[r²SCAN] AuNiSb [F-43m], Pt_{Au} center, 1 of 8 replaced: density of states within about 0.4 eV of the Fermi level = 0.542 states/eV per atom
[HSE06] Cd4HgSeTe4 [Imm2], (100) slab, 9.1 Å thick layer: electron affinity = 3.84 eV